Simulation summary

Crystal  Space group  Theory  Compression modulus [GPa]
Ga3In2ScN6  P3m1  DFT-PBEsol  156
NiPt3Ta  C2/c  EAM (force field)  222
PdScLiGe  F-43m  PET-OMat-S (machine-learned potential)  100
Rb3TiCl6  R-3  DFT-PBEsol  16
Sn2Cu4Te5S  P1  SevenNet-0 (machine-learned potential)  45
BiLuO3  Pnma  SevenNet-0+D3(BJ) (machine-learned potential)  130
Zn2Ni3Mn  P-3m1  DFT-r2SCAN  163
ZrScSe  P4/nmm  DFT-PBEsol  89